DFT results

[r²SCAN on HSE06 geometries] rock-salt MgO, Na-vacancy pair (Na_Mg–V_Mg), charge +1, S = 2, approximately C2v symmetry: total spin-up minus spin-down population of the Mg atoms = -0.07 electrons, total spin-up minus spin-down population of the Na atoms = 0.00 electrons, total spin-up minus spin-down population of the O atoms = 4.08 electrons